Calculated properties

At the r2SCAN meta-GGA level, bcc W Σ5 (310)[001] symmetrical tilt grain boundary with Sn impurity (W substitutional site, 2.1 Å off the boundary plane, 1 solute/0.79 nm²) (remark: this method missed its lab check) shows an E_seg relative to a substitutional site in bulk W (negative if bound) of -0.54 eV. At the HSE06 hybrid DFT level, Pt at the Al position in YAl3N4 (Cm, monoclinic) (atomically ordered alloy, substitution at the 2a Wyckoff site, 4 neighbouring N atoms, average site–N distance 1.95 Å) (remark: spin-orbit coupling matters here, and is left out; less sure for a partly filled d or f shell; a charge may not be stable; the host's gap may be too narrow) shows a (-2/-3) defect level above the top of the valence band of 2.70 eV and a (-2/-3) defect level below the bottom of the conduction band of 1.03 eV. At the r2SCAN ΔSCF on HSE06 geometries level, an added F atom (bonded to 1 Zr at 2.07 Å and 1 Hf at 2.08 Å with an angle of 116°; 0.2 Å into the orthorhombic Hf0.5Zr0.5O2 from the interface) at an O vacancy with added 2 F (charge +1; spin moment 1 μB; at the interface) in a stack of orthorhombic Hf0.5Zr0.5O2(100) slab supported on non-crystalline SiO2 (remark: atoms' shifts narrowly missed their lab check; one small model of the interface; the alloy is an ordered stand-in; the mean of any spin-split line) shows a core-level F 1s binding energy (from the valence band maximum of orthorhombic Hf0.5Zr0.5O2, calibrated to one measured line) of 683.30 eV. According to RPBE on r2SCAN geometries, Cd in solid solution in hafnium carbide (HfC) (Fm-3m, cubic) (rich limits from the elemental reference phases or the onset of spontaneous vacancy formation, neglecting secondary compound phases) (remark: the same calculation in r2SCAN missed its lab check) has a Hf-rich equilibrium activation enthalpy of diffusion via V_C, with its most stable site as the zero of energy of 3.42 eV and a C-rich equilibrium activation enthalpy of diffusion via V_C, with its most stable site as the zero of energy of 5.37 eV. At the HSE06 hybrid DFT level, B on Si's site with added H near the interface of pseudomorphic Si0.75Ge0.25 on Si(001) (7.5 Å into the Si from interface 1) (remark: one site in one model; the passivant doesn't stay bonded at the defect; not checked against measurements) shows an E_bind of H (isolated-atom reference, positive = stable against loss of the atom), same charge -1 with and without the atom of 0.33 eV. According to rev-vdW-DF2, a single Ni adatom on bare anatase TiO2(101) (remark: the same calculation in r2SCAN+rVV10 missed its lab check on barriers; the adatom is metastable, as it's lower once it enters or rearranges the surface; it may sink or react before it hops; it lies within the top layers, so is no ordinary adatom; assumes that the spin changes freely along the path) has a lowest hopping diffusion barrier of 1.003 eV and a second-lowest directional hopping barrier for surface diffusion of 1.370 eV. According to B3LYP-D4/C-PCM with no outer waters, the dication [Hg(C3H4N2)2(H2O)2]²⁺ in water (distorted seesaw, singlet, ligand bound by 2 ring N, protonated at ring N ×2; ligand, in any protonation state: pyrazole) has a d(O–H) of the most positively charged hydrogen of 0.970 angstrom, a ZPE of 508.4 kJ/mol and a number of atoms coordinated to Hg of 4. According to PBEsol (partly with r2SCAN force constants) + T-matrix, F at the P position in zincblende aluminum phosphide (F-43m, cubic) (charge q = 0, off-site relaxation of F, quasi-interstitial beside the vacant site) (remark: not checked against measurements) has a lowest resonant phonon-scattering frequency, sharp or broad, from the scattering phase shifts of 2.5 THz. At the rev-vdW-DF2 level, an ordered monolayer of the alkyne C20H38 (R-C≡CH → RCC* + ½ H2, R = octadecyl) on clean Al(111) (3.63 molecules/nm², 1 per cell) (remark: not checked against measurements) shows a substrate workfunction (WF) before SAM deposition of 4.28 eV. At the HSE06 on r2SCAN+rVV10 geometries level, Cd-doped wurtzite ZnS with Cd on 41.7% of cation sites (0 GPa, one Zn28Cd20S48 quasirandom supercell, lowest of the unconstrained ferroelectric switching paths found, 48 formula units) shows a calculated bandgap energy (at the transition state) of 2.8 eV. According to optB88-vdW//rev-vdW-DF2, H transfer to the surface (SiH3CH3* → SiH2CH3* + H*) on the Si-terminated Mo3Si(110) slab with a preadsorbed I layer of 5.9 atoms nm⁻² (slab cell with a surface area of 1.35 nm²) (remark: the same calculation in rev-vdW-DF2 missed its lab check on clean surfaces' barriers; the layer rearranges into a higher form than its reference, and a lower one may exist; getting through the layer probably has a higher barrier; it binds differently on the clean surface) has a coverage-induced shift of the transition-state energy from its clean-surface value, both relative to the gas phase of 1.30 eV. According to rev-vdW-DF2, AlH2(CH3)(ads) → AlH2(ads) + CH3(ads) on Al-terminated ZrAl3-type ZrAl3(110) has a breaking Al-C bond distance at the TS of 2.67 angstrom, an imaginary frequency of the transition state (magnitude, rigid slab) of 59 1/cm, a Q_ads^TS (Bader, net) of -1.25 e and a ΔZPE‡ (forward) of -0.03 eV.